Calculated properties

Ag2CdSiSSe3 in Cm; HSE (remark: without LO-TO splitting); highest zone-center phonon frequency: 480 cm-1